First-principles data

hexagonal ZrSiC2(10-10) (P6_3mc), 5.7-Å-thick slab
functional: LDA
electron affinity χ: 3.22 eV